Simulation summary

| Formula | Space group | Theory | Result |
|---|---|---|---|
| In$_3$SbTe$_2$ | P-3m1, #164 | r²SCAN+rVV10 | average volume of indium atoms by Bader partitioning 22.6 Å³; average volume of antimony atoms by Bader partitioning 32.8 Å³; average volume of tellurium atoms by Bader partitioning 36.2 Å³ |
| CuRh$_2$Zr | Fm-3m, #225 | r2SCAN meta-GGA | CIE L* 79; CIE 1976 a* coordinate -8; CIELAB b* 3; C*$_{ab}$ 9 |
| Pb2Cu3O2(NO3)2(SeO3)2 | Cmc21 | r²SCAN+rVV10 shifted to the HSE06 gap | absorption threshold for vertical transitions at α = 1 μm⁻¹ 3.62 eV; calculated absorption onset relative to the band gap 0.22 eV; absorption threshold for vertical transitions at α = 10 μm⁻¹ 4.04 eV; coefficient of direct absorption for 589 nm light 0.00 per μm; ideal solar conversion efficiency of a 0.5 micron thick PV cell without phonon-assisted absorption 0.8 % |
| Cu$_3$Rb$_2$F$_8$ | C2/m, #12 | r2SCAN meta-GGA | volume per atom 16.4 Å³/atom |
| PuPa$_3$O$_8$ | Pm-3m, #221 | r²SCAN+U | J$_s$ 0.50 T; spin polarisation at the Fermi level 96 % |
| CuAsSe$_2$ | Pna2$_1$, #33 | r2SCAN meta-GGA | normalized first moment of the occupied Se 4p projected density of states about the VBM -3.59 eV |
| SrMgIn | Pnma | r2SCAN meta-GGA | average Bader charge of Sr 1.30 e; average Bader charge of Mg 1.14 e; average Bader charge of In -2.44 e |
| Sn$_2$Pt$_4$YCa | P-6m2, #187 | r2SCAN meta-GGA | ΔH$_f$ -0.95 eV atom⁻¹ |
| InSrLiO$_3$ | P2$_1$/m, #11 | r2SCAN meta-GGA | volume per atom 13.0 Å³/atom |
| MoW$_3$Te$_4$Se$_4$ | P-6m2, #187 | r²SCAN+rVV10 | ΔE(VB1–VB2) 0.00 eV |
| TiTaNiAu | P4mm | r2SCAN meta-GGA | C$_{11}$ 264 GPa; C$_{12}$ 161 GPa; C$_{13}$ 149 GPa; C$_{33}$ 261 GPa; C$_{44}$ 104 GPa; C$_{66}$ 110 GPa |
| BiRu$_6$Y$_{12}$ | Im-3, #204 | r2SCAN meta-GGA | Ru local moment 0.04 μB |
| InIrRhNb | I-4m2, #119 | r2SCAN meta-GGA | average volume of niobium atoms by Bader partitioning 12.9 Å³; average volume of rhodium atoms by Bader partitioning 17.1 Å³; average volume of iridium atoms by Bader partitioning 20.1 Å³; average volume of indium atoms by Bader partitioning 14.5 Å³ |
| Rh5In3 | Cmmm | r2SCAN meta-GGA | Rh–In nearest-neighbor distance 2.68 Å; shortest Rh–Rh distance 2.75 Å |
| aragonite-type EuCO$_3$ | - | HSE06 hybrid DFT | calculated electronic band gap 2.58 eV |
| La$_4$SiBr$_6$ | Pbam, #55 | r²SCAN+rVV10 | ΔH$_f$ -1.88 eV atom⁻¹ |
| Pa2N3H | C2/m | r2SCAN meta-GGA | electron effective mass along b 2.5 m0; effective electron mass at 15° to the c direction 7.1 m0; electron eff. mass (15° off the (100) normal) 15 m0 |
| Ce$_7$BBr$_{12}$ | R-3, #148 | r²SCAN+U | ΔH$_f$ -1.91 eV atom⁻¹ |
| InPd$_7$Te$_2$ | I4/mmm, #139 | r2SCAN meta-GGA | average Bader charge of Pd -0.19 e; average Bader charge of In 0.84 e; average Bader charge of Te 0.25 e |
| C$_{22}$H$_{26}$N$_4$O$_4$ | P-1, #2 | r²SCAN+rVV10 | hole mass m$_h$ at 20 degrees from [110] 3.3 m0; hole mass m$_h$ at 14 degrees from [1−10] 8.3 m0; out-of-plane hole effective mass (⊥ ab) 34 m0 |
| Li$_2$CsSb | Pmmn, #59 | r²SCAN+rVV10 | average Bader charge of Cs 0.68 e; average Bader charge of Li 0.85 e; average Bader charge of Sb -2.39 e |
| Mg2MnAu9 | P4/mmm | r2SCAN meta-GGA | maximum spin moment within an atomic sphere 4.40 μB |
| C$_{10}$H$_{18}$O$_4$ | P-1, #2 | r²SCAN+rVV10 shifted to the HSE06 gap | index of refraction at 39° to the a-axis for a wavelength of 589 nm 1.51; 589 nm refractive index along an indicatrix axis inclined at 22° to b 1.58; refractive index at 589 nm at 30° to the c axis 1.62 |
| Ba2NpN3 | Cmme | r2SCAN meta-GGA | average Bader charge of Ba 1.39 e; average Bader charge of Np 1.76 e; average Bader charge of N -1.51 e |
| Ag12GaSn3 | P4/mmm | r2SCAN meta-GGA | average Bader charge of Ag -0.09 e; average Bader charge of Ga 0.25 e; average Bader charge of Sn 0.26 e |
| NiAs-type NiPo | - | r2SCAN meta-GGA | worst-axis ρ$_{0λ}$ 10.2 ×10⁻¹⁶ Ω m² |
| Ga$_5$AgY | P4/mmm, #123 | r2SCAN meta-GGA | density of states at the Fermi energy 0.37 per eV per atom |
| Sn$_3$PtSc$_3$ | C2/m, #12 | r2SCAN meta-GGA | Re ε$_r$ at 633 nm wavelength 5.1; imaginary relative permittivity (2nk) at 633 nm 17 |
| Bi$_2$Y$_2$Sr$_2$P | I4/mmm, #139 | r²SCAN+rVV10 | shear modulus 26.0 GPa; Young's modulus 65.5 GPa; Poisson's ratio (μ) 0.26; crystal density 5.67 g/cm^3; inverse volume compressibility 45.3 GPa; universal elastic anisotropy index 1.6 |
| In$_4$SiS$_4$ | Cc, #9 | r²SCAN+rVV10 | linear pressure coefficient of E$_g$ -113 meV/GPa; calculated V(dE_g/dV) 2.66 eV; calculated hydrostatic deformation potential of the lowest direct gap (dE/d ln V) 2.36 eV; inverse volume compressibility 23.5 GPa |
| Ba3AgI2 | C2/m | r²SCAN+rVV10 | Ag–Ba nearest-neighbor distance 3.31 Å; Ba–I nearest-neighbor distance 3.49 Å |
| C$_6$H$_7$NO$_2$S | Pc, #7 | r²SCAN+rVV10 | conduction-band density-of-states effective mass 4.7 m0; effective density of states at the conduction band edge at 300 K 2.5e+20 cm⁻³; CB1–CB2 separation 0.02 eV; m$_h$* 2.5 m0; density-of-states mass m$_d$* for holes 6.6 m0; effective density of states in the valence band at 300 K 4.2e+20 cm⁻³ |